DFT results

Within r²SCAN+rVV10, a shorted capacitor of polar (Pca21) HfO2 (001) between W(110) electrodes (10 cation planes thick, bcc W strained to fit the film, abrupt single-domain model, polarization counted from cubic fluorite, at the interface that the polarization points away from) (remark: not checked against measurements) is found to have a d_int (last cation plane of the film to first plane of the electrode) of 2.79 angstrom, a buckling of the first electrode layer of 0.24 angstrom, an area-normalized Bader charge of the adjacent half-electrode of 3.22 e/nm², a Bader atomic charge averaged over the film's outermost O atoms of -1.25 e and a largest outward offset of the film's O from its terminal cation layer of 1.48 angstrom. Within r²SCAN+rVV10, a zero-bias junction of FE ZrO2(001) (Pca2_1) with Ti-terminated TiN(111) on both sides (8 cation planes thick, rock-salt TiN strained to fit the film, abrupt single-domain model, polarization counted from cubic fluorite, with 1/2 O added and 1/2 H added for each outermost cation at its top interface, polarized toward the top interface, at the interface that the polarization points toward) (remark: not checked against measurements; the film reconstructed here) is found to have a d_int (last cation plane of the film to first plane of the electrode) of 2.73 angstrom, a buckling of the first electrode layer of 0.21 angstrom, an area-normalized Bader charge of the adjacent half-electrode of 9.55 e/nm², a Bader atomic charge averaged over the film's outermost H atoms of -0.66 e, a Bader atomic charge averaged over the film's outermost O atoms of -1.40 e and a largest outward offset of the film's H from its terminal cation layer of 1.53 angstrom. a shorted metal-ferroelectric-metal structure of Pca2_1 Hf0.5Zr0.5O2(111) with Ru(0001) as top and bottom electrodes (6 cation planes thick, ordered alloy, hcp Ru strained to fit the film, abrupt single-domain model, polarization counted from cubic fluorite, with Sr in place of all the outermost cations and 1 O removed for each outermost cation at its top interface, polarized toward the top interface, at the interface that the polarization points away from) was studied in r²SCAN+rVV10 (remark: not checked against measurements), where its d_int (last cation plane of the film to first plane of the electrode) equals 2.90 angstrom, its buckling of the first electrode layer equals 0.15 angstrom, its area-normalized Bader charge of the adjacent half-electrode equals 1.39 e/nm², its Bader atomic charge averaged over the film's outermost O atoms equals -1.24 e and its largest outward offset of the film's O from its terminal cation layer equals 0.98 angstrom. a shorted capacitor of tetragonal (P4mm) PbZr0.5Ti0.5O3 (001) between O-ended RuO2(101) electrodes (11 cation planes thick, ending in (Zr,Ti)O2, ordered alloy, rutile RuO2 strained to fit the film, abrupt single-domain model, at the interface that the polarization points away from) was studied in r²SCAN+rVV10 (remark: not checked against measurements; the electrode is strained by up to 5.5%; an electrode reconstructed; the film reconstructed here), where its d_int (last cation plane of the film to first plane of the electrode) equals 2.01 angstrom, its buckling of the first electrode layer equals 0.45 angstrom, its area-normalized Bader charge of the adjacent half-electrode equals 0.78 e/nm², its Bader atomic charge averaged over the film's outermost O atoms equals -1.15 e and its largest outward offset of the film's O from its terminal cation layer equals 1.11 angstrom. a shorted capacitor of wurtzite Al0.67Sc0.33N (0001) on Ti-ended TiN(111) and under W(110) (8 cation planes thick, ordered alloy with zigzag chains of the rarer cation, rock-salt TiN and bcc W strained to fit the film, abrupt single-domain model, polarized away from the top interface, at the interface that the polarization points away from) was studied in r²SCAN+rVV10 (remark: not checked against measurements; the bottom electrode is strained by up to 5.6%), where its d_int (last cation plane of the film to first plane of the electrode) equals 2.57 angstrom, its buckling of the first electrode layer equals 0.25 angstrom, its area-normalized Bader charge of the adjacent half-electrode equals 3.31 e/nm², its Bader atomic charge averaged over the film's outermost N atoms equals -2.00 e and its largest outward offset of the film's N from its terminal cation layer equals 0.91 angstrom. a shorted metal-ferroelectric-metal structure of Pca2_1 HfO2(001) with Mo(110) as top and bottom electrodes (8 cation planes thick, bcc Mo strained to fit the film, abrupt single-domain model, polarization counted from cubic fluorite, with 1/2 O removed for each outermost cation at its top interface, polarized away from the top interface, at the interface that the polarization points toward) was studied in r²SCAN+rVV10 (remark: not checked against measurements), where its d_int (last cation plane of the film to first plane of the electrode) equals 2.57 angstrom, its buckling of the first electrode layer equals 0.39 angstrom, its area-normalized Bader charge of the adjacent half-electrode equals -0.29 e/nm², its Bader atomic charge averaged over the film's outermost O atoms equals -1.25 e and its largest outward offset of the film's O from its terminal cation layer equals 0.84 angstrom. a shorted metal-ferroelectric-metal structure of Pca2_1 Hf0.5Zr0.5O2(001) with Ag(110) as top and bottom electrodes (thickness 8 cation planes, ordered alloy, fcc Ag electrodes strained onto the film, abrupt single-domain, P with respect to cubic fluorite, at the electrode the polarization points toward) was studied in r²SCAN+rVV10 (remark: not checked against measurements; the electrode is strained by up to 6.8%; an electrode reconstructed), where its d_int (last cation plane of the film to first plane of the electrode) equals 2.46 angstrom, its buckling of the first electrode layer equals 0.56 angstrom, its area-normalized Bader charge of the adjacent half-electrode equals -1.47 e/nm², its Bader atomic charge averaged over the film's outermost O atoms equals -1.28 e and its largest outward offset of the film's O from its terminal cation layer equals 0.49 angstrom. a zero-bias junction of FE ZrO2(001) (Pca2_1) with C-terminated TiC(111) on both sides (8 cation planes thick, rock-salt TiC strained to fit the film, single domain, polarization counted from cubic fluorite, polarity named as it started, at the interface that the polarization points away from) was studied in r²SCAN+rVV10 (remark: not checked against measurements; the film didn't stay uniform, so its phase and any polarization are only the starting ones; an electrode reconstructed; an interface reacted; the film reconstructed here), where its d_int (last cation plane of the film to first plane of the electrode) equals 1.83 angstrom, its buckling of the first electrode layer equals 0.75 angstrom, its area-normalized Bader charge of the adjacent half-electrode equals 3.51 e/nm², its Bader atomic charge averaged over the film's outermost O atoms equals -1.28 e and its largest outward offset of the film's O from its terminal cation layer equals 2.39 angstrom.